compound  system  theory  remark  core-level Hf 4f7/2 binding energy (from the vacuum level of the adsorbate-free surface, calibrated to one measured line) [eV]
HfO$_{2}$ (amorphous, 6.7 surface OH per nm²)  surface Hf atom (bonded to 6 O, and to N of the adsorbate; 3.2 Å below the adsorbate-free surface's top heavy atom) beside intact adsorbed MeNH2, coverage 0.84 × 10¹⁴ cm⁻²  HSE06 ΔSCF on r2SCAN+rVV10 geometries  its lab check passed, but had no case like this; one small patch, and a learned potential made the glass; its calibration, in a metal, may not carry over; less sure for a transition metal in a compound  20.72